DFT results

When LiCo$_2$Si (lithium cobalt silicide) (Fm-3m) is calculated with DFT-r2SCAN, the net magnetic moment μ is 0.00 μB/atom. We ran DFT-r2SCAN on LaCuZrN$_2$ (lanthanum copper zirconium nitride) (Pm) and found that its net magnetic moment μ is 0.00 μB/atom. When AlHfVO$_6$ (aluminum hafnium vanadium oxide) (Pna2$_1$) is calculated with DFT-r2SCAN, the net magnetic moment μ is 0.00 μB/atom. When MgZnBeO$_3$ (magnesium zinc beryllium oxide) (Cc) is calculated with DFT-r2SCAN, the net magnetic moment μ is 0.00 μB/atom. When WMo6Re2C9 (P-62m) is calculated with DFT-r2SCAN, the net magnetic moment μ is 0.00 μB/atom. We ran DFT-r2SCAN on SrCrSnAs$_2$ (strontium chromium tin arsenide) (I4mm) and found that its net magnetic moment μ is 0.00 μB/atom. When Ga$_9$As$_8$N (P1) is calculated with DFT-r2SCAN, the net magnetic moment μ is 0.00 μB/atom. When TaOsC (P3) is calculated with DFT-r2SCAN, the net magnetic moment μ is 0.00 μB/atom.